Simulation summary

r2SCAN+rVV10 gives Zn$_{11}$SnTe$_8$Se$_4$ in P1 a modulus of rigidity (G) of 20 GPa and a modulus of elasticity in tension of 53 GPa.
r²SCAN predicts that LaNiGa in Pnma has a modulus of rigidity (G) of 27 GPa and a modulus of elasticity in tension of 72 GPa.
r²SCAN predicts that Ti2TaN3 in P63/mmc has a modulus of rigidity (G) of 216 GPa and a modulus of elasticity in tension of 529 GPa.
r²SCAN predicts that Ba3Ta3O10 in Cmcm has a modulus of rigidity (G) of 74 GPa and a modulus of elasticity in tension of 186 GPa.
r²SCAN predicts that Co$_2$V$_2$O$_7$ in P-1 has a modulus of rigidity (G) of 39 GPa and a modulus of elasticity in tension of 105 GPa.
r²SCAN predicts that BaPbScTaO$_6$ in R3m has a modulus of rigidity (G) of 78.5 GPa and a modulus of elasticity in tension of 199 GPa.
r2SCAN+rVV10 gives Au5RuSb5BrF36 in P-1 a modulus of rigidity (G) of 8 GPa and a modulus of elasticity in tension of 21 GPa.
GGA-PBEsol gives BaGeN2 in Cmce a modulus of rigidity (G) of 26 GPa and a modulus of elasticity in tension of 71 GPa.
r2SCAN+rVV10 gives NaC in Immm a modulus of rigidity (G) of 26 GPa and a modulus of elasticity in tension of 62 GPa.
r²SCAN gives Hf$_2$NbWC$_4$ in P6$_3$/mmc a modulus of rigidity (G) of 208 GPa and a modulus of elasticity in tension of 507 GPa.
r2SCAN+rVV10 predicts that IrPS in Pca21 has a modulus of rigidity (G) of 139 GPa and a modulus of elasticity in tension of 341 GPa.
GGA-PBEsol gives TaNbC in Pnma a modulus of rigidity (G) of 143 GPa and a modulus of elasticity in tension of 362 GPa.